The (010) surface of BaPb4Se5 (space group Immm) (6.2 Å film) was studied in PET-OMat-S (machine-learned potential), where its surface energy equals 0.12 J/m². a trigonal CoNi3Cu2(11-20) slab (space group P3m1) (7.4 Å film) was studied in r²SCAN+rVV10 (remark: doubtful: it includes the strain energy of another functional's geometry), where its surface energy equals 2.61 J/m². a monoclinic Sr3RuC4(010) slab (space group C2/m) (3.7 Å film) was studied in r²SCAN+SOC (remark: doubtful: it includes the strain energy of another functional's geometry), where its surface energy equals 0.85 J/m². Within HSE12s, a tetragonal Mg3BN3(110) slab (space group P4/mmm) (10.9 Å film) (remark: doubtful: it includes the strain energy of another functional's geometry) is found to have a surface energy of 0.79 J/m². a trigonal LiLuTe2(11-20) slab (space group P-3m1) (6.3 Å film) was studied in PET-MAD-S 1.6 (machine-learned potential), where its surface energy equals 0.70 J/m². Within MACE-MPA-0 (machine-learned potential), the (11-20) surface of PtPdNi2 (space group R-3m) (6.6 Å film) is found to have a surface energy of 1.95 J/m². Within hybrid DFT (HSE06), a tetragonal ScRu4Sn6(001) slab (space group I-42m) (14.6 Å film) (remark: doubtful: it includes the strain energy of another functional's geometry) is found to have a surface energy of 1.62 J/m². a cubic Fr2NaAsBr6(110) slab (space group Fm-3m) (7.8 Å film) was studied in GAM (remark: doubtful: it includes the strain energy of another functional's geometry), where its surface energy equals 0.10 J/m². Within r²SCAN+D3(BJ)-ATM, a hexagonal NbCu2(10-11) slab (space group P6/mmm) (10.5 Å film) is found to have a surface energy of 2.44 J/m². a tetragonal YbNi2P2(100) slab (space group I4/mmm) (5.8 Å film) was studied in DFT (r2SCAN), where its surface energy equals 1.58 J/m². a monoclinic Sr5Ca2(110) slab (space group C2/m) (10.6 Å film) was studied in DFT (r2SCAN), where its surface energy equals 0.48 J/m². The (100) surface of Zr2Co2Sn (space group P4/mbm) (14.2 Å film) was studied in PET-OMat-S (machine-learned potential), where its surface energy equals 1.48 J/m².